Simulation summary

1. Sr₂RuAgN in P4/mmm: HSE lowest optical phonon at the zone centre (negative if imaginary) 32.73 cm⁻¹
2. C2H3AgClN in P21/m: rVV10 lowest optical phonon at the zone centre (negative if imaginary) 23.97 cm⁻¹
3. YMoN₃ in Ama2: r²SCAN lowest optical phonon at the zone centre (negative if imaginary) 78.91 cm⁻¹, mean electronic relative permittivity 7.572, long-wavelength refractive index (mean over directions) 2.752
4. MgCd₂ZnSO₃ in Pm, -0.8% uniaxial strain along [010]: HSE lowest optical phonon at the zone centre (negative if imaginary) 65.34 cm⁻¹
5. AuCu₂VSe₄ in P4̄2m: PET-OMAD-S (machine-learned potential) lowest optical phonon at the zone centre (negative if imaginary) 47.24 cm⁻¹
6. magnesium orthostannate in Cmc2₁: r²SCAN lowest optical phonon at the zone centre (negative if imaginary) -26.42 cm⁻¹, mean electronic relative permittivity 3.508, long-wavelength refractive index (mean over directions) 1.873
7. silver gallium selenide in P4̄m2, +0.8% uniaxial strain along [110]: GGA-PBEsol lowest optical phonon at the zone centre (negative if imaginary) 38.87 cm⁻¹, mean lattice thermal conductivity at 300 K 1.802 W/(m K), lattice thermal conductivity across the c axis at 300 K 2.025 W/(m K), lattice thermal conductivity along the c axis at 300 K 1.354 W/(m K), mean lattice thermal conductivity at 300 K with a single isotope of each element 1.810 W/(m K); vs observed: unstrained AgGaSe2 (I-42d): thermal conductivity = 1.1 W/(m K) (single crystal, in the basal plane), thermal conductivity = 1 W/(m K) (single crystal, along c); unstrained AgGaSe2 (chalcopyrite, I-42d): thermal conductivity = 0.011 W/(cm K) (single crystal)
8. CsMgTlF4 in I4mm: GGA-PBEsol lowest optical phonon at the zone centre (negative if imaginary) 39.23 cm⁻¹, mean electronic relative permittivity 2.858, long-wavelength refractive index (mean over directions) 1.691, birefringence (extraordinary less ordinary index) -0.062
9. MgMnC₂O₆ in R3̄, -0.5% biaxial strain in the (10-10) plane: GGA-PBEsol lowest optical phonon at the zone centre (negative if imaginary) 170.9 cm⁻¹
10. PbRu2O6 in P-31m: r²SCAN lowest optical phonon at the zone centre (negative if imaginary) 50.73 cm⁻¹
11. Ga₂AlNAs₂ in P3m1: GGA-PBEsol lowest optical phonon at the zone centre (negative if imaginary) 55.95 cm⁻¹
12. CdI2-type vanadium ditelluride, -1.5% biaxial strain in the (0001) plane: rVV10 lowest optical phonon at the zone centre (negative if imaginary) 98.03 cm⁻¹
13. Lu2Pb2O7 in Fd-3m, on the lattice of Lu2Sn2O7: r²SCAN lowest optical phonon at the zone centre (negative if imaginary) 72.75 cm⁻¹, mean electronic relative permittivity 4.984, long-wavelength refractive index (mean over directions) 2.233, birefringence (extraordinary less ordinary index) 0.000
14. Fe8Ga in I4/mmm: r²SCAN lowest optical phonon at the zone centre (negative if imaginary) 102.5 cm⁻¹
15. scheelite-type strontium molybdate in I4₁/a: r²SCAN lowest optical phonon at the zone centre (negative if imaginary) 96.39 cm⁻¹, mean electronic relative permittivity 3.458, long-wavelength refractive index (mean over directions) 1.860, birefringence (extraordinary less ordinary index) 0.002; vs observed: refractive index = 1.91 (at 589 nm)
16. rubidium carbodiimide in C2/m: r²SCAN lowest optical phonon at the zone centre (negative if imaginary) 53.77 cm⁻¹, mean electronic relative permittivity 2.697, long-wavelength refractive index (mean over directions) 1.642
17. ordered BeMgS₀.₅Te₁.₅ in Pmm2: GGA-PBEsol lowest optical phonon at the zone centre (negative if imaginary) 35.20 cm⁻¹, mean electronic relative permittivity 6.326, long-wavelength refractive index (mean over directions) 2.515
18. Sc₂HfN₂ in Immm: r²SCAN lowest optical phonon at the zone centre (negative if imaginary) 155.6 cm⁻¹
19. CuBiOTe in P4/nmm, -1.5% uniaxial strain along [100]: r²SCAN lowest optical phonon at the zone centre (negative if imaginary) 33.82 cm⁻¹
20. RhAsSe in P213, at 10 GPa: HSE lowest optical phonon at the zone centre (negative if imaginary) 134.9 cm⁻¹
21. Ti₂MoZn in Fm3̄m: vdW-DF2 lowest optical phonon at the zone centre (negative if imaginary) 159.4 cm⁻¹
22. Rh₂InSn₃ in Fmm2: HSE lowest optical phonon at the zone centre (negative if imaginary) 94.50 cm⁻¹
23. famatinite-type Cu₃AsSe₄: PET-OMAD-S (machine-learned potential) lowest optical phonon at the zone centre (negative if imaginary) 57.96 cm⁻¹
24. BeZn₂Te₃ in P3m1, at 2 GPa: LDA+U lowest optical phonon at the zone centre (negative if imaginary) 38.49 cm⁻¹